{"compound": "BaGeP", "space_group": "P2_1/m", "method": "r²SCAN+rVV10", "shear modulus [GPa]": 16.3, "Young's modulus [GPa]": 42.7, "Poisson ratio": 0.31, "density [g/cm³]": 4.51, "hydrostatic bulk modulus [GPa]": 37.1, "universal anisotropy index": 6.3}